At the r2SCAN meta-GGA level, H at the Σ11 (332)[1-10] symmetric tilt grain boundary of fcc Cu (most stable site, one solute atom per 1.20 nm²) shows a nearest Cu neighbour distance from the H solute of 1.70 Å, a Bader charge on the H solute atom of -0.30 e and an atomic volume of the H solute (Voronoi) of 8.4 Å3.